DFT results

Eu2PdRh in Pmma by DFT (r2SCAN) -> density 8.76 g/cm³, energy above competing phases 47 meV/atom, cohesive energy 4.01 eV/atom, states at Fermi level 1.34 per eV per atom
Cl2La2Sn in R-3m by hybrid DFT (HSE06) -> computed band gap 0.37 eV
Cs3RbTe4 in Pmc2_1 by hybrid DFT (HSE06) -> computed least direct gap 1.85 eV
Au3Cs4PtRb in P6_3/mmc by DFT-PBE -> computed least direct gap 0.99 eV
FeN5W2 in C222_1 by DFT (r2SCAN) -> volume 15.6 Å³ per atom
ZnMnSe2 in P3m1 by DFT (r2SCAN) -> volume 23.9 Å³ per atom
TlFe2F7 in Ima2 by r2SCAN+U -> density 5.13 g/cm³, energy above competing phases 6 meV/atom
YAgSn in P-62m by DFT-PBE -> density 7.31 g/cm³, cohesive energy 3.90 eV/atom, states at Fermi level 0.16 per eV per atom